DFT results

Within DFT (r2SCAN), Ba₄PdSn intermetallic (space group #15) is found to have a zz component of the Pd electric-field-gradient tensor in its principal axis system of 7.18 ×10²¹ V/m², an EFG asymmetry parameter η at the Pd site of 0.80, a Pd NQCC (absolute value) of 115 MHz, a Pd NQR frequency ν_NQR (highest line) of 31.3 MHz, a zz component of the Sn electric-field-gradient tensor in its principal axis system of 7.77 ×10²¹ V/m² and an EFG asymmetry parameter η at the Sn site of 0.45.

Within DFT (r2SCAN), SrPdZn₁₁ intermetallic (space group #12) is found to have an optical absorption per unit volume of a small spherical particle in water between 400 and 700 nm of 13 μm²/μm³ and an optical absorption per unit volume of a small spherical particle in water between 700 and 1350 nm of 2.8 μm²/μm³.

stannite Cu2MnSnS4 (space group I-42m) was studied in DFT (r2SCAN), where its modulus of the Mn atomic spin moment with SO coupling equals 4.15 μB.

magnesium iridium silicide (MgIr₂Si₂) (space group #139) was studied in DFT (r2SCAN), where its density of states at the Fermi level with spin-orbit coupling equals 0.27 per eV per atom and its atomization energy per atom with SOC equals 5.43 eV per atom.

barium lanthanum iridium oxide (BaLaIrO₆) (space group #149) was studied in DFT (r2SCAN), where its TC equals 139 K, its T_MFA equals 189 K, its Curie-Weiss temperature θCW equals 189 K and its width of the magnon spectrum equals 84 meV.

Within DFT (r2SCAN), Pd2SnP (space group Pnma) is found to have an imaginary part of the interband dielectric function at 0.5 eV of 77, an imaginary part of the interband dielectric function at 0.75 eV of 44, an imaginary part of the interband dielectric function at 1 eV of 34, an imaginary part of the interband dielectric function at 1.25 eV of 30, an imaginary part of the interband dielectric function at 1.5 eV of 30 and an imaginary part of the interband dielectric function at 2 eV of 23.

Within r2SCAN+rVV10, CsLa3CCl6 (space group C2/m) is found to have a nearest-neighbour C–C distance of 1.43 Å, a shortest La–C bond length of 2.35 Å, a shortest La–Cl bond length of 2.86 Å and a shortest Cs–Cl bond length of 3.53 Å.

Within DFT (r2SCAN), lithium iridium germanide (Li₆Ir₂Ge) (space group #166) is found to have an imaginary part of the interband dielectric function at 0.5 eV of 15, an imaginary part of the interband dielectric function at 0.75 eV of 10, an imaginary part of the interband dielectric function at 1 eV of 9.0, an imaginary part of the interband dielectric function at 1.25 eV of 15, an imaginary part of the interband dielectric function at 1.5 eV of 18 and an imaginary part of the interband dielectric function at 2 eV of 19.